Simulation summary

hybrid DFT (HSE06) run on TiMnTe4 (P-3m1), +1.5% shear, axes [11-20] and [0001] finished: density of states within about 0.2 eV of the Fermi energy = 0.379 states/eV per atom, electron spin polarization in an energy window around EF = 69.89 %, maximum site-projected spin moment = 3.984 Bohr magnetons
hybrid DFT (HSE06) run on Cd4SSe2Te (R3m), -2% biaxial strain in the (10-10) plane finished: calculated direct gap Eg,dir = 0.794 eV, strain energy per atom = 5.442 meV per atom, average in-plane stress (σxx + σyy)/2 (tensile > 0) = -1.476 GPa
SevenNet-0 (machine-learned potential) run on Rb2CdF2I2 (I4/mmm) (remark: without LO-TO splitting) finished: ω_max(Γ) = 187 cm-1
PET-OMat-S (machine-learned potential) run on MnNi5P (P4/mmm) finished: bulk modulus B0 = 179 GPa